Simulation summary

Calculations on a surface Ru atom (bonded to 9 Ru, and to 2 C of the adsorbate; level with the adsorbate-free surface's top heavy atom) beside reacted PhSH (split into C6H5S (on Ru) and H (on Ru)) on clean Ru(0001) (0.99 nm⁻² coverage) with PBEsol ΔSCF on r2SCAN+rVV10 geometries (remark: its lab check passed, but had no case like this; other products may be lower) yield a core-level Ru 3d5/2 binding energy (from the Fermi level, calibrated to one measured line) of 279.78 eV and a core-level Ru 3d5/2 binding-energy shift (relative to the substrate's own line) of -0.22 eV.